formula; space group; system; theory; remark; result
reaction Ru(CH2CHCH2)2(cod)(g) + 3 CH3CH2OH(g) → Ru(s) + 14/3 CH3CHCH2(g) + 3 CH3CHO(g); -; cod: 1,5-cyclooctadiene; CCSD(T) with measured sublimation enthalpies; -; reaction enthalpy at 298 K 1.00 eV
AlAs (aluminium arsenide); -; O_As, charge +1, atom: As with 4 Al at 2.39 to 2.49 Å, 4.6 Å from the defect; PBEsol ΔSCF on r2SCAN geometries; such values missed their lab check; As 3d core-level shift (CLS) referenced to the ideal bulk crystal 0.46 eV
ZnO (zinc monoxide); -; As_Zn, charge +1, no free-carrier scattering, 1e20 defects/cm³, averaged over directions; PBEsol (partly with r2SCAN force constants) + T-matrix and Boltzmann transport; "the same calculation in r2SCAN missed its lab check on dopants that give free carriers; rough, as an atom is too loosely held to be harmonic; rough, as it relaxed to another structure than r2SCAN's; that move may be an artifact of one k-point"; phonon thermal conductivity at room temperature with the defect's mass mismatch but unchanged force constants 46.1 W/(m·K)
atomic N adsorbed on Si0.5Ge0.5(100), with OH on each dimer's Si and H on its Ge, on alternate sides of the row; -; coverage 0.82 per nm²; HSE06-D3//r2SCAN+rVV10; "not checked against measurements; the gap nearly closes, so it's sensitive to the cell and method; one random arrangement of the alloy; a bond of the surface opens"; "adsorption energy, defined as E(adsorbate/surface) − E(surface) − E(free adsorbate) -4.45 eV; adsorption energy relative to ½ N₂ 0.46 eV"
Al(CH₃CH(CH₂)CH₃)2Cl/γ-TiAl(110) (Al-terminated); -; -; rev-vdW-DF2; some starts fell apart, so it may be short-lived; "shortest adsorbate-surface Al-Al bond length 2.66 Å; minimum bond length from adsorbed-species aluminum to surface titanium 2.90 Å; minimum bond length from adsorbed-species carbon to surface aluminum 2.29 Å; minimum bond length from adsorbed-species chlorine to surface aluminum 2.35 Å; longest aluminum-carbon bond length in the adsorbate 2.17 Å; longest intra-adsorbate C-C bond length 1.55 Å"
hydroxylated α-quartz SiO₂(0001) (9.7 geminal OH/nm²); -; "surface O atom (bonded to Si, and to Zr of the adsorbate; accepting an H bond from O; 0.3 Å above the adsorbate-free surface's top heavy atom) beside reacted Zr(NEtMe)4 (turned into C12H33N4Zr (with H from the slab, on O)), coverage 0.70 per nm²"; PBEsol ΔSCF on r2SCAN+rVV10 geometries; "its lab check passed, but had no case like this; other products may be lower"; "O 1s XPS binding energy referred to the vacuum level of the surface before adsorption and calibrated to a single measured peak 536.13 eV; O 1s BE shift from the substrate signal -1.85 eV"
Pca2₁ Hf₀.₅Zr₀.₅O₂ with Y on 6.25% and Ta on 6.25% of the cation sites; -; (001) film at 0% biaxial strain, one quasi-random Hf14Zr14Y2Ta2O64 cell; PBEsol; not checked against measurements; "lattice parameter a 5.247 Å; lattice parameter b 5.044 Å; lattice parameter c 5.066 Å"
antipolar orthorhombic (Pbca) ZrO2 with Sr on 3.12% of the cation sites and compensating vacancies on 1.56% of the O sites; -; clamped to the polar phase's (001) plane at +1% biaxial strain, in its own lowest orientation, one quasi-random Zr31SrO63 cell; r2SCAN+rVV10; -; "effective coordination number of strontium 6.3; average bond length of Sr 2.463 Å; effective coordination number of zirconium 6.7; average bond length of Zr 2.150 Å; effective coordination number of oxygen 3.4; average bond length of O 2.149 Å"
4H-carborundum; -; P_C–V_Si pair, in its lowest form at each charge; HSE06; not checked against measurements; "relaxation volume of the defect with charge -3, electron chemical potential at the VBM 9.7 Å³; relaxation volume ΔV_rel of the -3 charge state, Fermi energy at the conduction band edge 8.6 Å³; gradient of formation energy against tensile biaxial strain, (001) plane, charge -3, p-type limit (E_F at VBM) -269 meV/%; dE^f/dε under [100] uniaxial tension, charge state -3, E_F = E_V -106 meV/%"
Ta(CH₃O)₃(NH₃)* → Ta(CH₃O)₃* + NH₃* on the N-terminated ε-TaN(101̄1) surface; -; -; harmonic transition-state theory on rev-vdW-DF2; this method missed its lab check on barriers; "log10 of the forward rate constant in s⁻¹ at 200 °C 4.0; log10 of the forward rate constant in s⁻¹ at 300 °C 5.7; log10 of the forward rate constant in s⁻¹ at 400 °C 6.9; base-10 logarithm of the per-site reverse rate constant in s⁻¹ at 300 °C and unit coverages -2.9"
an NbOI2-type monolayer of NbOBr2; -; at -2% strain along the halogen-bridged axis with the other axis held, in a form with no polar shift, on the polar form's lattice; r2SCAN+rVV10; not checked against measurements; total energy minus that of the polar form 30.61 meV per 8-atom cell
wurtzite beryllium monoxide; P6₃mc; Zr_Be; r²SCAN; the spin is unsure; "unpaired-spin count for q = +2 0.0; unpaired-spin count for q = +1 1; unpaired-spin count for q = 0 2; unpaired-spin count for q = -1 1; unpaired-spin count for q = -2 0.0; unpaired-spin count for q = -4 0.0"
C; Fd-3m; interstitial C next to interstitial C, charge +1, C2h symmetry; PBEsol at r2SCAN's lattice; the defect has a further local mode, which wasn't calculated; "mean distance from C to 3 C neighbours (for the other of the defect's two C) 1.339 Å; mean distance from C to 3 C neighbours (for one of the defect's two C) 1.339 Å"
single Ta adatom on C40 TaSi₂(112̄0) with mixed Si/Ta termination; -; ideal cut, lowest-energy termination; RPBE; "not checked against measurements; this ideal face wouldn't be stable in equilibrium"; E_f,eff (300 °C, stoichiometric bulk reference) 1.02 eV
Sc(N(CH3)2)3 adsorbed on Al/Sc-terminated Al3Sc(111); -; -; optB88-vdW//rev-vdW-DF2; the same calculation in rev-vdW-DF2 missed its lab check on binding energies; "ΔG of adsorption at 200 °C and a pressure of 10 Pa, harmonic adsorbate model -1.33 eV; ΔG of adsorption at 300 °C and a pressure of 10 Pa, harmonic adsorbate model -1.01 eV; ΔG of adsorption at 400 °C and a pressure of 10 Pa, harmonic adsorbate model -0.69 eV"
gas-phase RhF(CO)₃ fragmenting into Rh(CO)₃ and atomic fluorine; -; -; B2GP-PLYP-D3(BJ)//ωB97X-D3(BJ); not checked against measurements; BDE at 0 K 4.19 eV